Calculated properties

Crystal & Space group & Functional & Remark & Energy of mixing ΔE_mix (reference states: ZnTe and ZnS, both in space group P63mc) [meV/atom] \\
\hline
Zn3TeS2 & Cmc21 & DFT-LDA & doubtful: it includes the strain energy of another functional's geometry & 29.02 \\